Simulation summary

We ran PBEsol+DMFT on tetragonal Zr$_{3}$Pd$_{4}$Sb$_{2}$As$_{2}$ (I-42m) and found that its largest persistent d-electron local moment in the paramagnet is 0.012 Bohr magnetons and its largest instantaneous d-shell magnetic moment is 0.806 Bohr magnetons.
When monoclinic HfTi$_{3}$CrN$_{4}$ (Cm) is calculated with HSE03, the theoretical band gap is 0.0 eV.
We ran r2SCAN meta-GGA on a neutral Mg-site vacancy (site 2 of 5) in hexagonal Mg$_{15}$Sb (P-6m2) (supercell of 48 atoms) and found that its density of states within about 0.4 eV of the Fermi energy is 0.376 states/eV per atom.
We ran mBEEF on Na at the Li position in layered LiRhO$_{2}$ (1 out of 13) (remark: doubtful: it includes the strain energy of another functional's geometry) and found that its substitution energy E$_{sub}$ is 0.6 eV.
We ran HSE06 hybrid DFT on a (010) slab of monoclinic CsSnSb (C2/m) (8.9 Å thick film) (remark: doubtful: it includes the strain energy of another functional's geometry) and found that its surface formation energy is 0.3 J m-2.
We ran HSE06 hybrid DFT on tetragonal Sr$_{2}$CaAu$_{2}$ (P4/mbm) and found that its density of states within about 0.2 eV of the Fermi energy is 0.546 states/eV per atom.
We ran PBEsol+DMFT on hexagonal Zr$_{6}$CuSb$_{2}$ (P-62m) and found that its largest persistent d-electron local moment in the paramagnet is 0.015 Bohr magnetons and its largest instantaneous d-shell magnetic moment is 0.532 Bohr magnetons.
We ran r2SCAN meta-GGA on a (010) slab of monoclinic Ca$_{2}$AuGe$_{2}$ (C2/m) (6.6 Å thick film) and found that its density of states within about 0.2 eV of the Fermi energy is 0.544 states/eV per atom.
We ran r2SCAN meta-GGA on a (001) slab of orthorhombic ZrPtGa$_{2}$ (Pnma) (19.7 Å thick film) and found that its work function φ is 4.0 eV.
We ran r2SCAN+SOC on a (100) slab of tetragonal TiRh$_{2}$Sn (I4/mmm) (4.1 Å thick film) and found that its density of states within about 0.2 eV of the Fermi energy is 0.937 states/eV per atom.
We ran r2SCAN+D3(BJ)-ATM on a (10-11) slab of trigonal MgBe$_{2}$N$_{2}$ (P-3m1) (11.4 Å thick film) and found that its surface formation energy is 1.5 J m-2.
When a neutral calcium-on-thallium antisite defect (CaTl) in antiperovskite Ca3NTl (40-atom simulation cell) is calculated with optB88-vdW (remark: doubtful), the density of states within about 0.4 eV of the Fermi energy is 0.645 states/eV per atom.
When a sheet of TaMoReSe6 (Cm) (1 layer) is calculated with rVV10, the heat of formation is -0.5 eV/atom.
We ran PET-OMAD-S (machine-learned potential) on a (010) slab of monoclinic Sc$_{6}$Ge$_{2}$PTe$_{3}$ (C2/m) (17.7 Å thick film) and found that its surface formation energy is 1.3 J m-2.
We ran optB88-vdW on a neutral Cu-on-Pt antisite defect (6-fold site) in monoclinic Ca$_{3}$Pt$_{7}$Cu$_{2}$ (C2/m) (36-atom cell, chemical potentials of the pure elements) (remark: doubtful: it includes the strain energy of another functional's geometry) and found that its defect formation energy is 0.5 eV.
When the (100) surface of La4Cu2O (I4/mmm) (7.4 Å film) is calculated with DFT (PBEsol), the surface formation energy is 1.0 J m-2.
When tetragonal La$_{2}$PbGe$_{2}$ (P4/mbm) is calculated with DFT (PBEsol), the heat of formation is -0.8 eV/atom.
We ran mBEEF on a neutral vanadium-on-Ru antisite defect (14-fold site) in tetragonal V$_{2}$MoRu$_{3}$ (P4/mmm) (24-atom cell, chemical potentials of the pure elements) (remark: doubtful: it includes the strain energy of another functional's geometry) and found that its defect formation energy is -0.6 eV.
We ran B3LYP on a neutral Se vacancy (next to 1 Cu, 1 Hf and 2 In) in CuInHfSe4 (Imma) (28-atom cell) and found that its theoretical widest band gap in the vicinity of the Fermi level is 0.705 eV and its theoretical occupied-unoccupied gap is 0.705 eV.
When khatyrkite (Al$_{2}$Cu) is calculated with r2SCAN meta-GGA, the a is 5.987 angstrom, the unit-cell edge length c is 4.813 angstrom, the crystal density is 4.524 g/cm^3, the mean NN distance is 2.504 angstrom and the average nearest-neighbor distance around Al (CN = 15) is 2.909 angstrom. As measured, it has a = 6.063, c = 4.872 Å (CuAl2 type (tI12)) and a density of 4.34 g/cm³ (θ, tetragonal).
We ran HSE06 hybrid DFT on the (100) surface of AuSnBi2 (Pmmn) (5.9 Å film) and found that its work function φ is 4.3 eV.
We ran r2SCAN+SOC on BaTiPt (P4/nmm) (remark: doubtful: it includes the strain energy of another functional's geometry) and found that its heat of formation is -0.7 eV/atom.
When a neutral Pd-site vacancy in orthorhombic CaPd$_{2}$Sn (Pmmn) (32-atom cell, chemical potentials of the pure elements) is calculated with optB88-vdW (remark: doubtful: it includes the strain energy of another functional's geometry), the defect formation energy is 0.9 eV.
We ran DFT (PBEsol) on orthorhombic LiMgLa$_{2}$Rh$_{2}$Si$_{4}$ (C222) (remark: doubtful: it relaxed to a cell whose proportions differ from the given one's by over 8%) and found that its mean atomic volume is 18 Å³ per atom.
When the (001) surface of CrBr2 (P42/mnm) (9.4 Å film) is calculated with DFT (PBEsol), the highest spin magnetic moment among all atomic sites is 3.727 Bohr magnetons.
We ran r2SCAN meta-GGA on tetragonal Ba$_{2}$Ag$_{6}$As$_{5}$ (I4/mmm) and found that its density of states within about 0.4 eV of the Fermi energy is 0.212 states/eV per atom.
We ran HSE06 hybrid DFT on Cd2OS (Pnma) and found that its theoretical widest band gap in the vicinity of the Fermi level is 1.153 eV and its theoretical occupied-unoccupied gap is 1.153 eV.
When Cl substituting for S (site 1 of 3) in PdNb2S6 (C2/m) (1 in 18) is calculated with r2SCAN+D3(BJ), the a is 11.86 angstrom, the lattice parameter b is 3.288 angstrom, the unit-cell edge length c is 9.908 angstrom, the ⟨d$_{NN}$⟩ (dopant site, 3-fold coordination) is 2.546 angstrom and the relative change in volume per atom is 0.636 %.
We ran MACE-MPA-0 (machine-learned potential) on tetragonal Zr$_{2}$NbBi (P4/mmm) and found that its Voigt–Reuss–Hill shear modulus is 38.41 GPa, its Young's modulus E in the Hill approximation is 99.73 GPa, its elastic stiffness constant C$_{11}$ is 146.5 GPa, its elastic stiffness constant C$_{12}$ is 78.04 GPa, its elastic stiffness constant C$_{13}$ is 56.18 GPa and its elastic stiffness constant C$_{33}$ is 95.55 GPa.
We ran DFT (PBEsol) on a (100) slab of tetragonal TaFe$_{2}$Pt (I-4m2) (3.7 Å thick film) and found that its work function φ is 4.4 eV.
We ran DFT (PBEsol) on a (101) slab of tetragonal Sc$_{5}$PtNi$_{4}$ (P4/mmm) (9.3 Å thick film) and found that its surface formation energy is 2.0 J m-2.
We ran r2SCAN meta-GGA on a (001) slab of orthorhombic TiTaB$_{3}$ (Cmcm) (10.7 Å thick film) and found that its work function φ is 4.4 eV.